Calculations on monoclinic ordered Hf0.5Zr0.5O2 [P2_1, No. 4] with MACE-MPA-0 (machine-learned potential) yield a ΔEf of -3.63 eV atom⁻¹. Calculations on trigonal ordered Si1.5Ge0.5C [P3m1, No. 156] (at 1.5 gigapascals) with rev-vdW-DF2 yield a ΔV/V of -1.689 %.